Compound & Symmetry & Theory & Remark & Relative total energy (Pnma phase taken as zero) [meV atom⁻¹] \\
\hline
rock-salt germanium(II) sulfide & Fm$\bar{3}$m & LDA & doubtful: it includes the strain energy of another functional's geometry & 21.98 \\